{"compound": "BP", "space_group": "P-6m2", "method": "HSE06@PBE", "remark": "doubtful: the k-points may have missed a band edge, or a crossing of bands", "calculated band gap [eV]": 1.06, "expt.": "BP (phase not stated): band gap 2.1 eV (approximate value)"}
{"compound": "Cd5HgS3Se3", "space_group": "Cm", "system": "ε_biax = +3% in the (001) plane, all other strains zero", "method": "HSE06@PBE", "calculated band gap [eV]": 1.23}
{"compound": "NiPt2Rh", "space_group": "P3m1", "method": "DFT-LDA", "calculated band gap [eV]": 0.00}
{"compound": "AlGa2Sb3", "space_group": "P3m1", "method": "GW (G0W0 from PBE)", "calculated band gap [eV]": 0.73}